Calculated properties

Q: What does HSE06+D3 give for CsCl-type TmAu?
A: The energy of formation is -0.95 eV per atom.

Measurements on Na6Si3OS8 (monoclinic) find a band gap of 3.57 eV.
Q: What does r2SCAN with independent particles and HSE06's gap, where absorption reaches 1 per μm give for monoclinic Na<sub>6</sub>Si<sub>3</sub>OS<sub>8</sub> (P2<sub>1</sub>/c) (r2SCAN-optimized structure) (remark: by direct transitions alone, 0.28 eV above the indirect gap)?
A: The calculated optical gap is 4.87 eV.